At the r2SCAN+rVV10 with HSE06 band edges level, a film of Ia-3 Sc2O3(100) on F-43m SiC(100) shows a valence offset (film less substrate) of -1.12 eV and a conduction offset (film less substrate) of 2.34 eV.
At the r2SCAN+rVV10 with HSE06 band edges level, the Fm-3m Cu(111)/F-43m GaP(111)B interface (remark: this method failed a lab check: a barrier's change between two metals on one substrate) shows an electron barrier of 1.33 eV and a hole barrier of 0.884 eV. Measurements on Cu on GaP find a Schottky barrier for electrons of 1.2 eV (300 K).